| formula | space group | system | theory | remark | result |
|---|---|---|---|---|---|
| Si-I | - | sulfur–antimony complex (S_Si–Sb_Si), q = 0, C3v | PBEsol at r2SCAN's lattice | - | mean distance from S to 3 Si neighbours (for the defect's S, 64-site cell) 2.323 Å |
| surface decomposition of CH3CH2CH2CH3* to CH3CH2CH2CH2* + H* on the Si termination of TiSi2(111) in the C54 phase | - | - | rev-vdW-DF2 | not checked against measurements | reaction energy (each species adsorbed separately) 0.15 eV |
| the reaction TiF4* + H* → TiF3* + HF* on Al-terminated γ-TiAl(110) | - | - | optB88-vdW//rev-vdW-DF2 | the same calculation in rev-vdW-DF2 missed its lab check | activation barrier from the separately adsorbed reactants 2.75 eV |
| free-standing (101) slab of tetragonal (P42/nmc) HfO2 with 5 cation layers | - | (a, b, c) = (3.6, 3.6, 5.2) Å for indexing, 2:1 F-for-O exchange on both faces, 4 O replaced per face per 45 Å² cell | one-shot HSE06 on r2SCAN+rVV10 orbitals and geometries | this method missed its lab check; it may have no barrier to the lower form; only metastable; the k-mesh can miss a band edge | ionisation energy (from the bulk band edge, mean of both faces) 10.50 eV |
| gas-phase dissociative electron attachment e⁻ + Rh(acac)(cod) → Rh(cod)⁻ + acac | - | acac: acetylacetonato, cod: 1,5-cyclooctadiene | PBE0-D3(BJ)//ωB97X-D3(BJ) | not checked against measurements; a ground state's spin is unsure | thermochemical threshold energy at 0 K 4.24 eV |
| AlLuSi | Cmcm, No. 63 | r²SCAN geometry, a < c < b setting | LAK | - | ballistic conductance per area (across the (001) plane) 0.371 ×10¹⁵ S/m²; ballistic conductance per area (across the (100) plane) 0.531 ×10¹⁵ S/m²; ballistic conductance per area (across the (010) plane) 0.288 ×10¹⁵ S/m²; ballistic conductance per area (across the (110) plane) 0.504 ×10¹⁵ S/m²; ballistic conductance per area (across the (101) plane) 0.474 ×10¹⁵ S/m²; ballistic conductance per area (across the (011) plane) 0.363 ×10¹⁵ S/m² |
| antiparallel bilayer of WS2 in AbA AcA stacking | - | site order: bottom to top, uppercase = anion | LDA | not checked against measurements | energy relative to AbA BaB stacking 65.20 meV per unit cell; interlayer spacing between the facing atomic planes 3.630 Å |
| isolated system of one neutral bromine atom and one neutral cesium atom | - | lowest-energy state found, with respect to the isolated atoms | scalar-relativistic r2SCAN | not checked against measurements | interaction energy (0.3 Å apart) 11142.7 eV; interaction energy (0.35 Å apart) 7601.6 eV; interaction energy (0.4 Å apart) 5240.8 eV; interaction energy (0.45 Å apart) 3712.3 eV; interaction energy (0.5 Å apart) 2726.7 eV; interaction energy (0.6 Å apart) 1581.0 eV |